| Formula | Theory | Remark | Reaction energy (each species adsorbed separately) [eV] |
|---|---|---|---|
| step in which adsorbed CHCHCHCHCHCH and adsorbed O react to give adsorbed CHCHCHCHCCH and adsorbed OH on W(110) | RPBE//rev-vdW-DF2 | not checked against measurements | 0.31 |